{"compound": "monoclinic hafnia", "space_group": "P2_1/c, monoclinic", "system": "C on the O site complexed with W on the Hf site, charge -1, spin 1/2, on the O site with 4 Hf at a mean 2.20 Å, about C1 symmetry, nucleus: Hf with 7 O at 2.04 to 2.27 Å, 3.43 Å from the atom with the most spin", "method": "DD-PBE0 on HSE06 geometries", "net unpaired spin inside the atomic Voronoi polyhedron [electrons]": 0.003}